DFT results

Formula & Symmetry & Case & Theory & Remark & Result \\
\hline
hcp ruthenium & P6₃/mmc, #194 & Al_Ru, on 1 of 36 sublattice sites & HSE06 & - & average DOS within approximately ±0.4 eV of the Fermi level 0.633 states/eV per atom \\
Y₂Pt₄Al₃Sn & C222, #21 & Ir_Pt (site 1 of 3), on 1 of 12 sublattice sites & MS1 & - & average DOS within approximately ±0.4 eV of the Fermi level 0.430 states/eV per atom \\
MgCd2Zn2O5 & Cm & Fe substituting for Zn (site 2 of 2), 1 in 6 & DD-r2SCANH & doubtful: the moment doesn't fit the electron count, so bands are partly filled on this k-mesh & computed largest eigenvalue gap in the neighborhood of the Fermi level 1.859 eV; computed energy separation between the highest filled and lowest empty states 0.000 eV; net spin magnetic moment per cell 4.5 Bohr magnetons; largest on-site spin moment 4.003 Bohr magnetons \\
Rh₂CoAl (112̄0) & P3m1, #156 & 5.4 Å thin film & r2SCAN & - & mean distance to the closest neighbouring atom 2.438 angstrom; film thickness (nucleus to nucleus) 4.305 angstrom; minimum interatomic distance 2.372 angstrom \\
Cs₂PtH₄ & P4₂/mnm, #136 & - & TPSS & doubtful: it includes the strain energy of another functional's geometry & E_f -0.4 eV atom⁻¹ \\
MnPdPtO₆ & P312, #149 & - & rev-vdW-DF2 & - & volume 11 Å³/atom \\
CaAu₂Si₂ & Fmmm, #69 & - & r2SCAN & - & average DOS within approximately ±0.4 eV of the Fermi level 0.265 states/eV per atom \\
K2MgH4 & I4/mmm & (001) surface, 20.1 Å film & LAK & doubtful: it includes the strain energy of another functional's geometry & E_surf 0.2 J/m^2 \\
MnFe₂CoNi₂ & P4/mmm, #123 & - & PBEsol & without LO-TO splitting & maximum zone-center phonon frequency (no LO-TO splitting) 297 cm^-1 \\
Bi₄As₃ & R3̄m, #166 & Asᵢ (q = 0), in the bismuth-rich limit, using a cell of 28 atoms & PBEsol & - & formation energy 0.8 eV \\
Na4AgI5 & R-3m & neutral I vacancy (site 2 of 3), 30-atom cell & r2SCAN & - & average outward displacement of the defect's nearest neighbors -0.093 angstrom; largest displacement magnitude among host-lattice atoms 0.110 angstrom \\
TiNbMo₅ (010) & Fmm2, #42 & 11.2 Å thin film & optPBE-vdW & - & average DOS within approximately ±0.2 eV of the Fermi level 0.950 states/eV per atom \\
Ca2VIr3 & P63/mmc & Ti substituting for V, 1 in 6 & HSE06 & - & average DOS within approximately ±0.4 eV of the Fermi level 0.505 states/eV per atom \\
MoCo2Ni & Fmmm & - & HSE06 & - & θ_D^el 541.6 K \\
Ru₂RhAl₃ & P4/mmm, #123 & Ag_Rh, on 1 of 4 sublattice sites & r2SCAN+rVV10 & - & substitution energy E_sub 1.7 eV \\
YNiGa & Pnma, #62 & V_Y (q = 0), 24-atom supercell, elemental reference states & PBEsol & - & formation energy 3.3 eV \\
AgP₂VS₆ & - & Zn_P in a sheet, on 1 of 4 sublattice sites & r2SCAN+D3(BJ)-ATM & not the ground state & substitution energy E_sub 1.5 eV \\
Sr₃RuFe₂O₉ & P3̄m1, #164 & - & r2SCAN & - & unit-cell edge length a 5.493 angstrom; cell parameter along the c axis 6.744 angstrom \\
KLaTi₂O₆ & Imm2, #44 & La_K (q = 0), 40-atom supercell & r2SCAN & - & computed largest eigenvalue gap in the neighborhood of the Fermi level 2.756 eV; computed energy separation between the highest filled and lowest empty states 0.000 eV \\
Fe₃Co₂Si₃ & Cmmm, #65 & - & r2SCAN & - & E_f -0.3 eV atom⁻¹ \\
ordered K₀.₂Na₀.₈I & Immm, #71 & K_Na (q = 0) (site 1 of 2), 30-atom supercell & DD-RSH-CAM & - & computed largest eigenvalue gap in the neighborhood of the Fermi level 6.043 eV; computed energy separation between the highest filled and lowest empty states 6.043 eV \\
ordered Cd₀.₈Hg₀.₂Se₀.₂Te₀.₈ & Cm, #8 & - & PBEsol & - & bulk modulus B_0 43 GPa \\
Nb3Ga2C & P4132 & (001) surface, 8.8 Å film & r2SCAN+D3(BJ) & - & work function Φ 3.9 eV \\
Mg₃La₂Pd₂ & C2/m, #12 & - & r2SCAN+SOC & doubtful: it includes the strain energy of another functional's geometry & E_f -0.6 eV atom⁻¹ \\